Computed values

TASK gives V_Mo in the near-interface region of amorphous SiO2 on a MoS2 monolayer (z = 3.1 Å into the ML MoS2 from interface 1, site with 6 S nearest neighbours) (remark: one site in one model; one charge is only metastable; a broken-symmetry spin state; the same calculation in HSE06 missed its lab check) a trap level E_t(+1/0) measured from E_V of the MoS2 monolayer of -0.33 eV.
hybrid DFT (HSE06) predicts that the complex formed by nitrogen incorporated on the oxygen sublattice and phosphorus incorporated on the silicon sublattice in ZrSiO4 (space group I41/amd) (most stable configuration of each charge state) (remark: not checked against measurements) has a defect level E(0/-2) − E_v, hydrostatic strain with ΔV/V₀ = -1.5% of 6.171 eV, a defect level E(0/-2) − E_v, hydrostatic strain with ΔV/V₀ = +1.5% of 5.982 eV, a (0/-2) charge transition level above the VBM at -2% biaxial strain in the (001) plane of 6.101 eV, a (0/-2) charge transition level above the VBM at +2% biaxial strain in the (001) plane of 6.043 eV, a Fermi level above E_V at which the stable charge state changes between 0 and -2, for the lowest-energy defect orientation at -1% strain under uniaxial stress along [100] of 6.082 eV and a Fermi level above E_V at which the stable charge state changes between 0 and -2, for the lowest-energy defect orientation at +1% strain under uniaxial stress along [100] of 6.073 eV.
harmonic transition-state theory on rev-vdW-DF2 gives the reaction Ir(Me-amd)(CO)2* → Ir(Me-amd)(CO)* + CO* on Ir(111) precovered with 7.4 O per nm² (1.61 nm² cell, Me-amd: N,N'-dimethylacetamidinate) (remark: this method missed its lab check on clean surfaces' barriers; the barrier may be too high, as the path starts above the reactants' lowest state; may be too fast, as any rise to the separated fragments isn't counted) a log10 of the forward rate constant in s⁻¹ at 200 °C of 6.4, a log10 of the forward rate constant in s⁻¹ at 300 °C of 7.5, a log10 of the forward rate constant in s⁻¹ at 400 °C of 8.3 and a decadic logarithm of the reactive sticking coefficient at 300 °C in the absence of blocking by the layer of 0.0.
r²SCAN+rVV10 predicts that the reaction Si-OH + H2S → Si-SH + H2O of one molecule with one Si-OH bond in amorphous SiO2 with one OH group to six Si (modelled as Si36O75H6) (at one 1.61 Å bond picked for a low transition state, with the attacked Si bonded to 4 O, and the leaving O to 1 H and 1 Si at an angle of 125° to the bond, in the product) (remark: the glass is a bond-switching model) has a net Bader charge of the silicon atom under attack of 3.14 e and an AIM charge on the sulfur atom from the reactant molecule of -0.67 e.
r²SCAN+rVV10 gives (Zn, Sn) co-doped layered hexagonal GaN with 8.33% Zn and 8.33% Sn on the cation sites, layers held flat (zero external stress, random alloy modelled by one Ga40Zn4Sn4N48 SQS) (remark: not checked against measurements) an E − E_wz of 422.9 meV per formula unit.
PBEsol on r²SCAN geometries predicts that Be substituted at the Ta position in non-crystalline Ru37Ta37N26 (average over sites) (remark: not checked against measurements; a learned potential made the glass; some hops differ from the host atom's; only 2 sites gave a value; sites were chosen for an easy hop of the host's atom) has a dopant–vacancy pair binding energy, adjacent Ta vacancy, positive if attractive of 0.55 eV.
r²SCAN+rVV10 gives an anatase TiO2 supercell of 16 formula units with 1 Y and 1 Sb substituting for Ti (lowest-energy configuration found, zero stress, space group C2, axes of the ideal anatase cell with a ≤ b) (remark: not checked against measurements; the cell is polar, so this may be a frozen ferroelectric's response; includes local shifts around the defects) an ionic polarisation using formal charges of 1.8 μC/cm2.
DFT (r2SCAN) predicts that a Zn atom (bonded to 4 O; 2.55 Å from the defect) at interstitial H (charge -1; as a hydroxyl; nearest metals Zn at 2.4 Å, Ga at 2.5 Å, Zn at 2.6 Å, Ga at 2.6 Å and In at 3.1 Å) in amorphous indium gallium zinc oxide with an atomic ratio of In:Ga:Zn = 1:4:1 (remark: not checked against measurements; a learned potential made the glass; metals trap two of the electrons, and in HSE06 such forms are almost never as stable as charge +1; includes a lasting rearrangement of the glass; without the cell's charged background, about 0.2 eV higher per unit of positive charge; with the core hole its sign may differ) has a Zn 1s BE shift (initial state only) vs. mean Zn BE of the defect-free film of 0.24 eV and a Zn 1s binding energy shift without final-state effects, relative to the same atom in the absence of the defect of -0.09 eV.
DD-PBE0 on HSE06 geometries gives molybdenum incorporated on the tin sublattice in rutile SnO2 (charge +1, spin 1/2, about D2h symmetry) a total spin population on the Mo atoms of 0.83 electrons, a total spin population on the O atoms of 0.12 electrons and a total spin population on the Sn atoms of 0.05 electrons.
DFT (PBEsol) predicts that perovskite-phase SrZrO3 with 1 magnesium and 2 tantalum co-substituted for zirconium in every 8 formula units (lowest-energy configuration found, zero stress, space group P-1, pseudocubic axes with a ≤ b ≤ c) (remark: the same calculation in r2SCAN+rVV10 missed its lab check) has a polar soft-mode frequency ω_SM along a of 86 cm-1, a frequency of the b-polarised soft phonon of 138 cm-1, a polar soft-mode frequency ω_SM along c of 136 cm-1, a Δε_soft/ε_ion along a of 0.11, a soft-mode fraction of the ionic dielectric tensor component ε_ion,bb of 0.12 and a soft-mode share of the c-axis lattice permittivity of 0.17.
harmonic transition-state theory on rev-vdW-DF2 gives the reaction RuCl* → Ru* + Cl* on Ru/Si-terminated CsCl-type RuSi(110) precovered with 14.4 Si per nm² (0.97 nm² surface supercell) (remark: this method missed its lab check on clean surfaces' barriers; an adsorbed state may be short-lived; the surface itself rearranges) a log10 of the forward rate constant in s⁻¹ at 200 °C of 11.9, a log10 of the forward rate constant in s⁻¹ at 300 °C of 12.0 and a log10 of the forward rate constant in s⁻¹ at 400 °C of 12.1.
r²SCAN on HSE06 geometries gives the complex formed by carbon incorporated on the aluminum sublattice and lanthanum incorporated on the aluminum sublattice in α-Al2O3 (charge -2, spin 1/2, about C1 symmetry, nucleus: O with 1 C at 1.43 Å and 3 Al at 1.89 to 2.07 Å, 1.43 Å from the atom with the most spin) an eQV_zz/h at the ¹⁷O nucleus of -6.28 MHz and a Voronoi spin population of the atom of 0.056 electrons.
rev-vdW-DF2 predicts that atomic Cl on the Si-terminated hexagonal MoSi2(10-11) surface (Cl at 1.4 at./nm², strongest binding site) has a maximal displacement magnitude among host atoms of 0.69 angstrom and an E_strain(host) of 0.53 eV.
DD-r²SCAN + one-dimensional multiphonon theory with HSE06 coupling gives a fluorine interstitial defect in α-quartz SiO2 (M_tot = 0 μ_B at q = +1, M_tot = 1 μ_B at q = 0, metastable state at q = 0) (remark: the same atoms are lower as another defect; a lower electronic state was found; such values missed their lab check badly, and real capture can be far faster) a σ_p (direct multiphonon, 300 K, q = 0) of 7.2e-17 cm².
rev-vdW-DF2 predicts that an ordered monolayer of the amine C12H27N (R-NH2 → RNH2*, R = dodecyl) on bare Ag(111) substrate (remark: not checked against measurements; a small difference, which magnifies errors) has an energy change per molecule added on taking the packing density from 3.97 to 4.63 per nm² (negative if energy is released) of -1.2 eV.
ωB97M-V/SMD//B3LYP-D4 with no outer waters gives the aqueous conversion of [Ce(C4H4O4)(H2O)8]⁺ (capped square antiprismatic, doublet, ligand bound by 1 carboxyl O) to [Ce(C4H4O4)(H2O)6]⁺ (dodecahedral, doublet, ligand bound by 2 carboxyl O) (balanced by liquid water; ligand, in any protonation state: succinate) (remark: not checked against measurements) a standard Gibbs energy change (ΔG°, 25 °C) of -1.0 kJ mol⁻¹.